Calculated properties

## ThGeTe (I4/mmm, #139)
r²SCAN+rVV10 results
net magnetic moment: 0.00 μB per atom

## Sr6Nb2O11 (P1, #1)
G0W0@r²SCAN (with r²SCAN's spin-orbit coupling added) results
computed least direct gap by G0W0 with spin-orbit coupling: 5.81 eV
computed excess of the least direct gap over the band gap by G0W0 with spin-orbit coupling: 0.06 eV

## CuMg2V2O8 (P2_1/c, #14)
DFT-r2SCAN results
bulk modulus: 113 GPa

## Ni14AlSn (P4/mmm, #123)
DFT-r2SCAN results
shear modulus: 92 GPa
Young's modulus: 240 GPa